Compound	Case	Theory	Remark	Result
an N vacancy near the interface of Si3N4 on Si(111)	5.1 Å into the amorphous Si3N4 from interface 2, at a site bonded to 3 Si	r2SCAN	one site in one model; not converged with the cell's size; the same calculation in HSE06 missed its lab check	disproportionation energy U_eff for 2 D^q → D^(q+1) + D^(q−1), q = 0 -1.22 eV
fluorinated monoclinic ZrO2(-111), with 18.0 F per nm²	ligand transfer F* + AlCl(CH3)2 → Cl* + AlF(CH3)2, which hands Cl to a top Zr atom (originally bonded to 5 F and 3 O), 1.33 nm² cell	HSE06-D3(BJ)//r2SCAN+rVV10	r2SCAN+rVV10 missed its lab check on barriers; a higher saddle may lie on the way; the barrier may be largely the molecule's release from another site; the starting site has a lower form; the surface is metastable, as it has a lower form	activation energy from the adsorbed state 0.87 eV; energy of the TS referenced to the separated reactants -0.74 eV; reverse reaction barrier with the products still adsorbed 0.73 eV